First-principles data

Within DFT (PBEsol), Na2GeBr2Cl2 (space group Cmmm, #65) (under uniaxial strain of +3% in the [010] direction, other dimensions fixed) is found to have an energy relative to the unstrained cell of 2.303 meV/atom and a uniaxial stress, positive in tension of 0.888 GPa.
polar orthorhombic zirconium dioxide (biaxial ε∥ = -0.5%, (010) plane) was studied in rigid-ion Morse (force field), where its energy relative to the unstrained cell equals 0.966 meV/atom and its mean in-plane stress, positive in tension equals -2.732 GPa.
Within r²SCAN+D4, cristobalite-type PNO (space group I212121, #24) (under uniaxial strain of +1.6% in the [100] direction, other dimensions fixed) is found to have an energy relative to the unstrained cell of 1.323 meV/atom and a uniaxial stress, positive in tension of 2.167 GPa.
Within PET-OMat-S+D3(BJ) (machine-learned potential), the scandium indium gallium nitride Sc3In3Ga2N8 (space group P2/m, #10) (biaxial ε∥ = +2.4%, (010) plane) is found to have an energy relative to the unstrained cell of 14.42 meV/atom and a mean in-plane stress, positive in tension of 8.236 GPa.
strontium stannate (space group Imma, #74) ([010]–[100] shear strain: +2.25%) was studied in DFT (PBEsol), where its energy relative to the unstrained cell equals 1.059 meV/atom and its shear stress equals 1.201 GPa.
ordered ZnS0.5Te0.5 (space group R3m, #160) (biaxial ε∥ = +2%, (10-10) plane) was studied in DFT (r2SCAN), where its energy relative to the unstrained cell equals 6.580 meV/atom and its mean in-plane stress, positive in tension equals 2.211 GPa.
Within DFT (r2SCAN), hcp Au (space group P63/mmc) (+0.5% uniaxial strain along [11-20]) (remark: doubtful: the k-mesh, or the interpolation on it, may be too coarse) is found to have an energy relative to the unstrained cell of 0.210 meV/atom and a uniaxial stress, positive in tension of 0.706 GPa.
Within r²SCAN+D3(BJ)-ATM+SOC, the silver mercury gallium telluride AgHg2GaTe4 (space group I-42m, #121) (biaxial ε∥ = -1.2%, (001) plane) is found to have an energy relative to the unstrained cell of 1.235 meV/atom and a mean in-plane stress, positive in tension of -0.515 GPa.
Within DFT (PBEsol), potassium aurate (space group Cmcm, #63) (biaxial ε∥ = +0.75%, (001) plane) is found to have an energy relative to the unstrained cell of 0.420 meV/atom and a mean in-plane stress, positive in tension of 0.464 GPa.
Ga2NP (space group R3m, #160) (biaxial ε∥ = +3%, (0001) plane) was studied in DFT (r2SCAN), where its energy relative to the unstrained cell equals 20.12 meV/atom and its mean in-plane stress, positive in tension equals 6.574 GPa.
the indium gallium bismuth sulfide InGaBi2S2 (space group Cm, #8) ([001]–[010] shear strain: +3.38%) was studied in SevenNet-0+D3(BJ) (machine-learned potential), where its energy relative to the unstrained cell equals -0.079 meV/atom and its shear stress equals -0.025 GPa.
Within PET-OMAD-S (machine-learned potential), MoPt2-type VNi2 (under uniaxial strain of +3% in the [001] direction, other dimensions fixed) is found to have an energy relative to the unstrained cell of 11.14 meV/atom and a uniaxial stress, positive in tension of 10.38 GPa.